DFT results

Calculations on a freestanding (0001)-oriented α-Ga$_{2}$O$_{3}$ (corundum structure, R$\bar{3}$c) film 6 cation layers thick (HF adsorbed on both surfaces at 1 per 22 Å² each, indexed to lattice parameters 5.0, 5.0 and 13.4 Å) with one-shot HSE06 on r²SCAN+rVV10 orbitals and geometries (remark: not checked against measurements; sensitive to the arrangement of H; the k-mesh can miss a band edge) yield an electron affinity (EA) based on the bulk conduction band edge, averaged over the top and bottom surfaces of 5.95 eV.
Calculations on a free-standing (112) film of 3 cation layers cut from tetragonal (P42/nmc) ZrO2 (indexed on a 3.6 × 3.6 × 5.2 Å cell, bare, held to its symmetry) with r²SCAN+rVV10 (remark: not checked against measurements; keeps its phase only while its symmetry is held; the k-mesh can miss a band edge) yield an electron affinity (EA) based on the bulk conduction band edge, averaged over the top and bottom surfaces of 1.89 eV.